Simulation summary

With HSE06 on r2SCAN+rVV10 geometries, we obtain for a free-standing Hf0.5Zr0.5O2 slab (parent phase: polar orthorhombic Pca21, orientation: (100), cation layers: 3) (polar axis along c, alternating Hf and Zr planes, clean surfaces) (remark: not checked against measurements; it may have no barrier to the lower form; only metastable; the k-mesh can miss a band edge) an IE (positive polar face) of 7.91 eV, an IE of the P⁻ face of 8.05 eV, an electron affinity E_vac − EC on the side with positive bound polarization charge of 3.05 eV, an EA (negative polar face) of 3.19 eV and a theoretical Eg (counting any surface states) of 4.86 eV. Calculations on an unsupported (101) nanosheet comprising 6 cationic layers of t-HfO2 (P42/nmc) (indexed on a 3.6 × 3.6 × 5.2 Å cell, with 2 H2O taken up on each face, doped with 1 Si for Hf per 45 Å² cell, dopants in the outermost cation layer at the face with the lower vacuum level before doping) with one-shot HSE06 on r2SCAN+rVV10 orbitals and geometries (remark: not checked against measurements; includes the doped film's leaving its phase; sensitive to the arrangement of H; the k-mesh can miss a band edge) yield an ionisation potential at the surface with the higher vacuum level before doping of 7.72 eV, an E_vac − E_VBM at the face with the lower vacuum level before doping of 5.99 eV, a χ, face with the higher vacuum level pre-doping of 2.94 eV, an electron affinity at the face with the lower vacuum level before doping of 1.21 eV and a theoretical Eg (counting any surface states) of 4.79 eV. With one-shot HSE06 on r2SCAN+rVV10 orbitals and geometries, we obtain for a free-standing (111) slab of monoclinic (P21/c) Hf0.5Zr0.5O2 with 6 cation layers (Hf and Zr on alternating planes, bare faces, 1 Sr_Hf + 1 V_O in each 49 Å² cell, dopants at the film centre) (remark: not checked against measurements; the k-mesh can miss a band edge) an E_vac − E_VBM at the surface with the higher E_vac of 7.91 eV, an E_vac − E_VBM at the surface with the lower E_vac of 7.55 eV, an electron affinity Eea of the termination with the higher vacuum energy of 2.79 eV, a depth of the conduction band minimum below the lower of the two surface vacuum levels of 2.42 eV and a theoretical Eg (counting any surface states) of 5.12 eV. With one-shot HSE06 on r2SCAN+rVV10 orbitals and geometries, we obtain for a free-standing 8-cation-layer film of hexagonal P-3m1 La2O3 with (11-20) faces (hkl in the 3.9 × 3.9 × 6.1 Å cell setting, 2 H2O/41 Å² adsorbed on each face) (remark: this method missed its lab check; sensitive to the arrangement of H; the k-mesh can miss a band edge) an IP (bulk VBM, average of both sides) of 5.61 eV.